Computed values

## BaTl2 (P63/mmc)
r²SCAN results
elastic constant (C11): 61.7 GPa
elastic constant (C12): 30.6 GPa
elastic constant (C13): 15.6 GPa
elastic constant (C33): 41.4 GPa
elastic constant (C44): 27.3 GPa

## α-Bi(SeO$_{3}$)Cl
r²SCAN results
elastic constant (C44): 27.1 GPa
elastic constant (C55): 24.5 GPa
elastic constant (C66): 21.0 GPa

## SrPaCl$_{6}$ (#148)
r2SCAN+rVV10 results
elastic constant (C15): -3.8 GPa

## hexagonal GOS (#164)
r²SCAN results
elastic constant (C11): 203 GPa
elastic constant (C12): 88.4 GPa
elastic constant (C13): 77.3 GPa
elastic constant (C33): 197 GPa
elastic constant (C44): 77.1 GPa
elastic constant (C14): 2.7 GPa

## Cu2Cr3SnS8 (R-3m)
r²SCAN results
elastic constant (C11): 141 GPa
elastic constant (C12): 62.2 GPa
elastic constant (C13): 65.2 GPa
elastic constant (C33): 155 GPa
elastic constant (C44): 38.8 GPa
elastic constant (C14): 3.2 GPa

## CaYCu$_{4}$ (#71)
r²SCAN results
elastic constant (C44): 21.8 GPa
elastic constant (C55): 21.1 GPa
elastic constant (C66): 16.4 GPa

## Ba$_{3}$Bi$_{2}$O$_{7}$ (#139)
r²SCAN results
elastic constant (C11): 190 GPa
elastic constant (C12): 53.3 GPa
elastic constant (C13): 64.7 GPa
elastic constant (C33): 194 GPa
elastic constant (C44): 44.5 GPa
elastic constant (C66): 44.2 GPa

## NaAuO2 (Cmcm)
r²SCAN results
elastic constant (C44): 16.2 GPa
elastic constant (C55): 2.1 GPa
elastic constant (C66): 8.8 GPa